amorphous InGaZnO4 of low density (5.24 g/cm³), O atom (bonded to 3 In and 1 Zn at 2.03 to 2.26 Å), defect-free, quenched sample 5 / LAK on r2SCAN geometries (remark: such values missed their lab check; a learned potential made the glass) / oxygen-17 quadrupolar coupling C_Q -2.49 MHz